Computed values

* MgCd₂Zn₂Se₅ (Imm2): DFT (PBEsol) hole mass (harmonic mean over directions) 0.260 m_e, shear modulus (Hill average) 19.18 GPa, Young's modulus (Hill average) 51.60 GPa, Poisson's ratio (Hill average) 0.345, longitudinal speed of sound in a polycrystal 3.996 km/s
* RbKPdCl₄ (Pmmm): AM05 (remark: doubtful) hole mass (harmonic mean over directions) 3.415 m_e
* ScInN₂ (Pmmm): r2SCAN meta-GGA (remark: doubtful: two programs disagree under PBEsol) hole mass (harmonic mean over directions) 0.473 m_e
* Cd₃Zn₂SeSTe₃ (Cm): r2SCAN meta-GGA hole mass (harmonic mean over directions) 0.249 m_e
* TaPtAl (F4̄3m): EV93 hole mass (harmonic mean over directions) 0.252 m_e
* Li₂ZnSiS₄ (I4̄2m): WC hole mass (harmonic mean over directions) 1.151 m_e
* K₂CdGeCl₆ (R3): r2SCAN+SOC hole mass (harmonic mean over directions) 0.797 m_e
* LiTaRuSi (F4̄3m): rMS-RPBEl hole mass (harmonic mean over directions) 0.607 m_e
* LaLuNb2O8 (Cm): r2SCAN+D3(BJ)-ATM hole mass (harmonic mean over directions) 3.029 m_e
* FrBaF3 (R3c): DFT (PBEsol) (remark: doubtful) hole mass (harmonic mean over directions) 1.768 m_e
* CdZnSc₄O₈ (F4̄3m): TASK hole mass (harmonic mean over directions) 1.089 m_e
* NaNCO (R3m), at 7.5 GPa: r2SCAN+rVV10 hole mass (harmonic mean over directions) 1.811 m_e